HSE06 gives a C dangling bond on a C adatom above a subsurface second-layer C, back-bonded to three Si, near the interface of SiO₂ with the polar (0001) and (000-1) faces of 4H-SiC (0.5 Å into the amorphous SiO2 from interface 1, the Si face, (0001), of 4H-SiC against SiO2, total charge +1, reaction: among the atoms of C-H + H in a bond of the channel, a step that breaks C-H, Si-C and Si-H and forms C-Si and C-H) (remark: one path at one site in one model; a more direct path may be much lower; this method missed its lab check) an energy barrier from the initial state to the transition state of 1.01 eV and a back-reaction barrier, E_b,rev of 3.52 eV. HISS gives a Si dangling bond (backed by three O) near the interface of SiO2 on Si0.75Ge0.25(110) strained to Si (4.3 Å into the amorphous SiO2 from interface 2, total charge 0, reaction: Si-H + NH3 → Si-NH2 + H2) (remark: one path at one site in one model; an end point may not be fully relaxed; may include a change elsewhere in the stack; more than one step, with one saddle converged; the path dips below its start; the reactants have a lower arrangement; not checked against measurements) an energy barrier from the initial state to the transition state of 1.15 eV. RPBE gives a near-interface Si dangling bond with three O back-bonds at SiO₂/Si(110) (4.3 Å into the amorphous SiO2 from interface 2, total charge 0, reaction: Si• + H2O → Si-OH + H) (remark: one path at one site in one model; an end point may not be fully relaxed; the climb out of an intermediate well exceeds this barrier; more than one step, with one saddle converged; not checked against measurements) an energy barrier from the initial state to the transition state of 0.04 eV. HSE06 gives a N3≡Ga• dangling bond near the SiO₂/GaN polar-face interfaces (0.7 Å into the GaN from interface 1, the Ga face, (0001), of GaN against SiO2, total charge 0, reaction: among the atoms of Ga-F + H2O, a step that breaks Ga-F, Ga-O and Ga-O and forms Ga-O, Ga-O and Ga-F) (remark: one path at one site in one model; a more direct path may be much lower; not checked against measurements) an energy barrier from the initial state to the transition state of 0.23 eV and a back-reaction barrier, E_b,rev of 1.70 eV.